Computed values

- C18H14Cl4N2O6 [P-1, triclinic]: r²SCAN+rVV10 rigidity modulus 6.7 GPa, Young's modulus (Y) 17.9 GPa, Poisson's ratio ν 0.35, calculated density 1.74 g cm⁻³, bulk modulus −V(∂P/∂V) 14.6 GPa, universal anisotropic index 14
- Mg2CrO4 [C2/c]: r²SCAN+U rigidity modulus 77.0 GPa, Young's modulus (Y) 200 GPa, Poisson's ratio ν 0.30, calculated density 3.77 g cm⁻³, bulk modulus −V(∂P/∂V) 164 GPa, universal anisotropic index 0.78
- AlCrO6Pd [P4_2nm, tetragonal]: DFT-r2SCAN rigidity modulus 116 GPa, Young's modulus (Y) 301 GPa, Poisson's ratio ν 0.29, calculated density 5.44 g cm⁻³, bulk modulus −V(∂P/∂V) 238 GPa, universal anisotropic index 2.0
- AlMgY3 [Cmcm, orthorhombic]: DFT-r2SCAN rigidity modulus 36.4 GPa, Young's modulus (Y) 88.6 GPa, Poisson's ratio ν 0.22, calculated density 3.92 g cm⁻³, bulk modulus −V(∂P/∂V) 52.0 GPa, universal anisotropic index 1.5
- AuCu3Sr4 [Pmm2, orthorhombic]: DFT-r2SCAN rigidity modulus 16.9 GPa, Young's modulus (Y) 43.2 GPa, Poisson's ratio ν 0.28, calculated density 5.37 g cm⁻³, bulk modulus −V(∂P/∂V) 31.8 GPa, universal anisotropic index 0.41
- Sn4Ti3Zr2 [P2_1/c, monoclinic]: DFT-r2SCAN rigidity modulus 62.5 GPa, Young's modulus (Y) 158 GPa, Poisson's ratio ν 0.27, calculated density 7.16 g cm⁻³, bulk modulus −V(∂P/∂V) 113 GPa, universal anisotropic index 0.14
- Ba3BiN [P6_3/mmc, hexagonal]: r²SCAN+rVV10 rigidity modulus 16.8 GPa, Young's modulus (Y) 42.3 GPa, Poisson's ratio ν 0.26, calculated density 6.30 g cm⁻³, bulk modulus −V(∂P/∂V) 29.1 GPa, universal anisotropic index 2.0
- AlK3Se3 [P2_1/c, monoclinic]: r²SCAN+rVV10 rigidity modulus 8.6 GPa, Young's modulus (Y) 22.7 GPa, Poisson's ratio ν 0.32, calculated density 2.99 g cm⁻³, bulk modulus −V(∂P/∂V) 20.4 GPa, universal anisotropic index 0.93
- La2YRhPd2Sn3 [Amm2]: DFT-r2SCAN rigidity modulus 42.0 GPa, Young's modulus (Y) 110 GPa, Poisson's ratio ν 0.31, calculated density 8.34 g cm⁻³, bulk modulus −V(∂P/∂V) 96.1 GPa, universal anisotropic index 0.20
- As4Ba2Ga2Sr [C2/m, monoclinic]: r²SCAN+rVV10 rigidity modulus 23.8 GPa, Young's modulus (Y) 60.4 GPa, Poisson's ratio ν 0.27, calculated density 5.31 g cm⁻³, bulk modulus −V(∂P/∂V) 42.8 GPa, universal anisotropic index 0.46
- As4HgMgSi2 [I-4, tetragonal]: DFT-r2SCAN rigidity modulus 33.5 GPa, Young's modulus (Y) 86.2 GPa, Poisson's ratio ν 0.29, calculated density 5.09 g cm⁻³, bulk modulus −V(∂P/∂V) 67.0 GPa, universal anisotropic index 0.72
- S2Se2Y3 [C2/m, monoclinic]: r²SCAN+rVV10 rigidity modulus 36.5 GPa, Young's modulus (Y) 90.0 GPa, Poisson's ratio ν 0.23, calculated density 4.50 g cm⁻³, bulk modulus −V(∂P/∂V) 55.2 GPa, universal anisotropic index 0.83